{"formula": "Zr2Co2Ga3Al7", "sg": "Cmm2", "xc": "r²SCAN", "B0 [GPa]": 121}